First-principles data

PET-OMat-S (machine-learned potential) gives NbMnC (niobium manganese carbide) (I-4m2) a single-crystal elastic constant C44 of 65.09 GPa.
MACE-MPA-0 (machine-learned potential) gives intermetallic RuIrNiAl3 (P4mm) a single-crystal elastic constant C44 of 110.4 GPa, a νH of 0.269, a longitudinal sound speed in the polycrystalline material of 6.117 km s⁻¹, a S-wave velocity of the polycrystalline material of 3.437 km s⁻¹ and a Debye temperature from elastic wave velocities of 482.6 K.
SevenNet-l3i5 (machine-learned potential) gives MgZn3HfO6 (R3m) a single-crystal elastic constant C44 of 47.49 GPa.
PET-OMAD-S (machine-learned potential) gives Ba3F2In2O5 (I4/mmm) a single-crystal elastic constant C44 of 30.39 GPa, a νH of 0.326, a longitudinal sound speed in the polycrystalline material of 4.706 km s⁻¹, a S-wave velocity of the polycrystalline material of 2.392 km s⁻¹ and a Debye temperature from elastic wave velocities of 313.1 K.